First-principles data

short-circuited metal-insulator-metal stack (metal: Al(111), insulator: wurtzite Al0.67Sc0.33N(0001)), 8 cation planes thick, ordered alloy with zigzag chains of the rarer cation, fcc Al strained to fit the film, abrupt single-domain model, with 1 N added for each outermost cation at its top interface, polarized toward the top interface by r2SCAN+rVV10 (remark: the same calculation in HSE06 missed its lab check; an electrode reconstructed; a band edge is near the Fermi level in r2SCAN+rVV10, so carriers may spill into the film) → E_C − E_F at the interface that the polarisation points away from 0.71 eV, n-type SBH (polarization into the interface) 0.04 eV, hole injection barrier at the electrode from which the polarization points away 2.45 eV, p-type SBH (polarization into the interface) 3.13 eV
short-circuited SrRuO3/BaTiO3/SrRuO3 (001) capacitor with a tetragonal P4mm film and RuO2-terminated electrodes, 17 cation planes thick, ending in BaO, cubic perovskite SrRuO3 strained to fit the film, abrupt single-domain model, with Pb in place of all the outermost cations at its top interface, polarized toward the top interface by LDA on r2SCAN+rVV10 geometries (remark: the same calculation in HSE06 missed its lab check; sensitive to spin; a band edge may be pinned at the Fermi level) → E_C − E_F at the interface that the polarisation points away from 0.75 eV, n-type SBH (polarization into the interface) 0.09 eV, hole injection barrier at the electrode from which the polarization points away 1.01 eV, p-type SBH (polarization into the interface) 1.67 eV